DFT results

According to r2SCAN+U, MnMgCaF₆ (P-31c, No. 163) has a Mn 3d PDOS per atom integrated over occupied states of 5.1, a barycentre of the filled part of the Mn 3d band referenced to the valence band edge E_v of -1.36 eV, a F 2p PDOS per atom integrated over occupied states of 5.8 and a barycentre of the filled part of the F 2p band referenced to the valence band edge E_v of -3.71 eV.

At the r²SCAN level, GaZnNi₂Sc₄ (R-3m, No. 166) shows a Sc 3d PDOS per atom integrated over occupied states of 2.0, an occupied Sc 3d band centre relative to E_F of -1.93 eV, a Ni 3d PDOS per atom integrated over occupied states of 8.9, an occupied Ni 3d band centre relative to E_F of -1.96 eV, a Zn 3d PDOS per atom integrated over occupied states of 9.9 and an occupied Zn 3d band centre relative to E_F of -7.46 eV.

At the r2SCAN+rVV10 level, RhLa₄Se₃ (Cmmm, No. 65) shows a La 5d PDOS per atom integrated over occupied states of 2.0, an occupied La 5d band centre relative to E_F of -2.77 eV, a La 4f PDOS per atom integrated over occupied states of 0.2, an occupied La 4f band centre relative to E_F of -2.39 eV, a Rh 4d PDOS per atom integrated over occupied states of 8.3 and an occupied Rh 4d band centre relative to E_F of -2.41 eV.

According to r²SCAN, CrCuSr₂O₃S (P4/nmm, No. 129) has a S 3p PDOS per atom integrated over occupied states of 5.1 and a barycentre of the filled part of the S 3p band referenced to the valence band edge E_v of -4.01 eV.

At the r²SCAN level, IrRhCa₂N₂ (Pmmm, No. 47) shows a Rh 4d PDOS per atom integrated over occupied states of 8.0, an occupied Rh 4d band centre relative to E_F of -2.54 eV, an Ir 5d PDOS per atom integrated over occupied states of 7.7, an occupied Ir 5d band centre relative to E_F of -2.69 eV, a N 2p PDOS per atom integrated over occupied states of 4.3 and an occupied N 2p band centre relative to E_F of -4.80 eV.

At the r²SCAN level, Ga₆Cu₆Hf (Immm, No. 71) shows a Hf 5d PDOS per atom integrated over occupied states of 3.3, an occupied Hf 5d band centre relative to E_F of -2.50 eV, a Cu 3d PDOS per atom integrated over occupied states of 9.7, an occupied Cu 3d band centre relative to E_F of -3.73 eV, a Ga 4s PDOS per atom integrated over occupied states of 1.2 and an occupied Ga 4s band centre relative to E_F of -6.91 eV.

According to r²SCAN, Al₃RhFe₂ (P4/mmm, No. 123) has a Fe 3d PDOS per atom integrated over occupied states of 6.9, an occupied Fe 3d band centre relative to E_F of -2.40 eV, a Rh 4d PDOS per atom integrated over occupied states of 8.5, an occupied Rh 4d band centre relative to E_F of -3.29 eV, an Al 3p PDOS per atom integrated over occupied states of 2.3 and an occupied Al 3p band centre relative to E_F of -4.20 eV.

At the r²SCAN level, SnTi₂Zr (Cmcm, No. 63) shows a Zr 4d PDOS per atom integrated over occupied states of 3.1, an occupied Zr 4d band centre relative to E_F of -1.55 eV, a Ti 3d PDOS per atom integrated over occupied states of 2.9, an occupied Ti 3d band centre relative to E_F of -1.27 eV, a Sn 5s PDOS per atom integrated over occupied states of 1.3 and an occupied Sn 5s band centre relative to E_F of -7.92 eV.

At the r²SCAN level, Sn₂YBa (P4/mmm, No. 123) shows a Ba 5p PDOS per atom integrated over occupied states of 6.0, an occupied Ba 5p band centre relative to E_F of -14.43 eV, an Y 4d PDOS per atom integrated over occupied states of 2.1, an occupied Y 4d band centre relative to E_F of -2.28 eV, a Sn 5s PDOS per atom integrated over occupied states of 1.5 and an occupied Sn 5s band centre relative to E_F of -7.23 eV.

According to r²SCAN, NbMnB3 (Cmcm) has a Nb 4d PDOS per atom integrated over occupied states of 4.1, an occupied Nb 4d band centre relative to E_F of -4.62 eV, a Mn 3d PDOS per atom integrated over occupied states of 5.7, an occupied Mn 3d band centre relative to E_F of -2.77 eV, a B 2p PDOS per atom integrated over occupied states of 2.5 and an occupied B 2p band centre relative to E_F of -5.71 eV.

At the r2SCAN+rVV10 level, Tl12O5Se (C2/m) shows a Se 4p PDOS per atom integrated over occupied states of 4.5 and a barycentre of the filled part of the Se 4p band referenced to the valence band edge E_v of -2.28 eV.

At the r²SCAN level, Ir₂LaGeP (P4/nmm, No. 129) shows a Ge 4s PDOS per atom integrated over occupied states of 1.3, an occupied Ge 4s band centre relative to E_F of -9.35 eV, a Ge 4p PDOS per atom integrated over occupied states of 2.7, an occupied Ge 4p band centre relative to E_F of -4.00 eV, a P 3p PDOS per atom integrated over occupied states of 3.4 and an occupied P 3p band centre relative to E_F of -5.45 eV.

At the r²SCAN level, Ag₂Rh₂La₃Ge₄ (Immm, No. 71) shows an Ag 4d PDOS per atom integrated over occupied states of 9.7, an occupied Ag 4d band centre relative to E_F of -5.59 eV, a Ge 4s PDOS per atom integrated over occupied states of 1.4, an occupied Ge 4s band centre relative to E_F of -8.98 eV, a Ge 4p PDOS per atom integrated over occupied states of 2.9 and an occupied Ge 4p band centre relative to E_F of -2.88 eV.

According to r²SCAN, Hf₃CeN₄ (R-3m, No. 166) has a Ce 5d PDOS per atom integrated over occupied states of 2.0, an occupied Ce 5d band centre relative to E_F of -3.03 eV, a Ce 4f PDOS per atom integrated over occupied states of 1.1, an occupied Ce 4f band centre relative to E_F of -1.06 eV, a Hf 5d PDOS per atom integrated over occupied states of 2.3 and an occupied Hf 5d band centre relative to E_F of -4.73 eV.

At the r²SCAN level, Sn₄PdRh₃La₂ (P-4m2, No. 115) shows a Pd 4d PDOS per atom integrated over occupied states of 9.3, an occupied Pd 4d band centre relative to E_F of -3.37 eV, a Sn 5s PDOS per atom integrated over occupied states of 1.3, an occupied Sn 5s band centre relative to E_F of -7.82 eV, a Sn 5p PDOS per atom integrated over occupied states of 2.6 and an occupied Sn 5p band centre relative to E_F of -2.95 eV.

At the r²SCAN level, RuThH₃ (Cmcm, No. 63) shows a H 1s PDOS per atom integrated over occupied states of 1.0 and an occupied H 1s band centre relative to E_F of -6.15 eV.

At the r²SCAN level, InPt₉La₂ (Cmmm, No. 65) shows a La 5d PDOS per atom integrated over occupied states of 2.0, an occupied La 5d band centre relative to E_F of -3.27 eV, a La 4f PDOS per atom integrated over occupied states of 0.2, an occupied La 4f band centre relative to E_F of -2.20 eV, a Pt 5d PDOS per atom integrated over occupied states of 9.0 and an occupied Pt 5d band centre relative to E_F of -3.21 eV.

According to r²SCAN, Al₄CuIr₃Y₂ (P-4m2, No. 115) has an Al 3p PDOS per atom integrated over occupied states of 2.2 and an occupied Al 3p band centre relative to E_F of -3.55 eV.

According to r2SCAN+rVV10, C₁₉H₁₇NS (P-1, No. 2) has a C 2p PDOS per atom integrated over occupied states of 2.9, a barycentre of the filled part of the C 2p band referenced to the valence band edge E_v of -4.57 eV, a H 1s PDOS per atom integrated over occupied states of 0.7, a barycentre of the filled part of the H 1s band referenced to the valence band edge E_v of -5.82 eV, a N 2p PDOS per atom integrated over occupied states of 4.1 and a barycentre of the filled part of the N 2p band referenced to the valence band edge E_v of -4.66 eV.

According to r²SCAN, Ca2Pd3Ge4Si (P-4m2) has a Si 3p PDOS per atom integrated over occupied states of 2.8 and an occupied Si 3p band centre relative to E_F of -4.38 eV.

According to r²SCAN, RhErGe (Pnma, No. 62) has a Ge 4p PDOS per atom integrated over occupied states of 2.9 and an occupied Ge 4p band centre relative to E_F of -3.25 eV.

According to r2SCAN+U+rVV10, Mn2PtI8 (C2/m) has a Mn 3d PDOS per atom integrated over occupied states of 5.2, a barycentre of the filled part of the Mn 3d band referenced to the valence band edge E_v of -3.86 eV, a Pt 5d PDOS per atom integrated over occupied states of 8.6, a barycentre of the filled part of the Pt 5d band referenced to the valence band edge E_v of -3.54 eV, an I 5p PDOS per atom integrated over occupied states of 5.3 and a barycentre of the filled part of the I 5p band referenced to the valence band edge E_v of -1.89 eV.

According to r2SCAN+U, orthorhombic chromium molybdate has a Cr 3d PDOS per atom integrated over occupied states of 4.0, a barycentre of the filled part of the Cr 3d band referenced to the valence band edge E_v of -2.14 eV, a Mo 4d PDOS per atom integrated over occupied states of 3.4, a barycentre of the filled part of the Mo 4d band referenced to the valence band edge E_v of -4.57 eV, an O 2p PDOS per atom integrated over occupied states of 4.8 and a barycentre of the filled part of the O 2p band referenced to the valence band edge E_v of -3.01 eV.

According to r²SCAN, Sn₂Mn₃AgS₈ (R3m, No. 160) has an Ag 4d PDOS per atom integrated over occupied states of 9.7, an occupied Ag 4d band centre relative to E_F of -3.80 eV, a Mn 3d PDOS per atom integrated over occupied states of 5.3, an occupied Mn 3d band centre relative to E_F of -3.23 eV, a Sn 5s PDOS per atom integrated over occupied states of 1.3 and an occupied Sn 5s band centre relative to E_F of -8.79 eV.